DFT results

| Compound | Theory | Remark | Result |
|---|---|---|---|
| glassy 39.4In$_2$O$_3$-18.1Ga$_2$O$_3$-28.3SnO$_2$-14.2ZnO (mol%) | r2SCAN+rVV10 | a learned potential made the glass | harmonic specific heat at 500 K 0.457 J/g·K; harmonic specific heat at 600 K 0.471 J/g·K |
| glassy 77ZnO-23SnO$_2$ (mol%) | r2SCAN+rVV10 | a learned potential made the glass | harmonic specific heat at 500 K 0.521 J/g·K; harmonic specific heat at 600 K 0.535 J/g·K |
| melt-quenched amorphous Fe$_{82}$B$_{12}$Co$_6$ | r²SCAN | a learned potential made the glass | harmonic specific heat at 100 K 0.234 J/g·K; harmonic specific heat at 150 K 0.329 J/g·K; harmonic specific heat at 200 K 0.383 J/g·K; harmonic specific heat at 250 K 0.415 J/g·K; harmonic specific heat at room temperature 0.435 J/g·K; harmonic specific heat at 400 K 0.458 J/g·K |
| glassy Si$_{36}$Ge$_{28}$Se$_{36}$ | r2SCAN+rVV10 | a learned potential made the glass | harmonic specific heat at 500 K 0.405 J/g·K; harmonic specific heat at 600 K 0.411 J/g·K |
| melt-quenched amorphous Co$_{49}$Fe$_{23}$Ta$_{15}$Nb$_{13}$ | r²SCAN | a learned potential made the glass; some cells are partly ordered | harmonic specific heat at 500 K 0.300 J/g·K; harmonic specific heat at 600 K 0.302 J/g·K |
| amorphous In31Sn27Ga23Zn19 oxide | r2SCAN+rVV10 | a learned potential made the glass | harmonic specific heat at 100 K 0.178 J/g·K; harmonic specific heat at 150 K 0.260 J/g·K; harmonic specific heat at 200 K 0.323 J/g·K; harmonic specific heat at 250 K 0.371 J/g·K; harmonic specific heat at room temperature 0.405 J/g·K; harmonic specific heat at 400 K 0.448 J/g·K |
| amorphous Si79Ti16Mg5 oxide | r2SCAN+rVV10 | a learned potential made the glass | harmonic specific heat at 500 K 0.941 J/g·K; harmonic specific heat at 600 K 1.00 J/g·K |
| glassy Sb$_6$Se$_{94}$ | r2SCAN+rVV10 | a learned potential made the glass | harmonic specific heat at 100 K 0.226 J/g·K; harmonic specific heat at 150 K 0.262 J/g·K; harmonic specific heat at 200 K 0.279 J/g·K; harmonic specific heat at 250 K 0.288 J/g·K; harmonic specific heat at room temperature 0.293 J/g·K; harmonic specific heat at 400 K 0.299 J/g·K |
| glassy 48.5HfO$_2$-21.2Ta$_2$O$_5$-30.3BaO (mol%) | r2SCAN+rVV10 | a learned potential made the glass | harmonic specific heat at 500 K 0.327 J/g·K; harmonic specific heat at 600 K 0.338 J/g·K |
| glassy 45BaO-55TeO$_2$ (mol%) | r2SCAN+rVV10 | a learned potential made the glass | harmonic specific heat at 500 K 0.372 J/g·K; harmonic specific heat at 600 K 0.381 J/g·K |
| glassy SiO$_{1.581}$N$_{0.279}$ | r2SCAN+rVV10 | a learned potential made the glass | harmonic specific heat at 100 K 0.235 J/g·K; harmonic specific heat at 150 K 0.385 J/g·K; harmonic specific heat at 200 K 0.515 J/g·K; harmonic specific heat at 250 K 0.627 J/g·K; harmonic specific heat at room temperature 0.722 J/g·K; harmonic specific heat at 400 K 0.867 J/g·K |
| glassy 77.3TiO$_2$-14.7Ta$_2$O$_5$-8La$_2$O$_3$ (mol%) | r2SCAN+rVV10 | a learned potential made the glass | harmonic specific heat at 500 K 0.540 J/g·K; harmonic specific heat at 600 K 0.560 J/g·K |